Au4 Hf1 Hg1 [C2/m, No. 12] was studied in GGA-PBEsol, where its average bond length from Au to its 10 closest atoms equals 2.903 Å.